Calculated properties

r2SCAN+rVV10 gives a full inhibitor layer of butanethiol (bound by BuSH + OH* → C4H9S* + H2O) on GaN(0001) with 3/4 ML OH and 1/4 ML H2O on the top-layer Ga atoms (supercell area 1.05 nm², surface density 2.9 molecules per nm²) (remark: another form might fill its gaps; the slab has a lower form; this layer may not form) a highest occupied level of the slab (relative to vacuum) of -4.87 eV and a lowest unoccupied level of the slab (relative to vacuum) of -2.96 eV.